1. gas-phase dissociative ionization e⁻ + LiCp → Li + Cp⁺ + 2 e⁻: CCSD(T)//ωB97X-D3(BJ) (remark: not checked against measurements) thermodynamic energy threshold E_thr at 0 K 12.09 eV